First-principles data

| compound | symmetry | method | result |
|---|---|---|---|
| Li₂BaHfO₄ | I4̄2m | DFT-HSE06 | theoretical band gap 5.53 eV |
| AlGeO3 | P-31m | DFT-r2SCAN | mean electron effective mass 0.43 electron masses |